Calculated properties

r2SCAN gives Y₇LaO₁₂ (C2/c) a conduction-band effective mass along b of 0.65 m₀, an electron effective mass at 3° from the normal to the bc plane of 0.65 m₀ and an electron m* at 3° relative to the c axis of 0.68 m₀.
r2SCAN predicts that Pd8Ga2S (C2/m) has a number of electrons in occupied 3p states per S atom of 4.3 and an EF-referenced center of mass of the occupied S 3p partial DOS of -6.13 eV.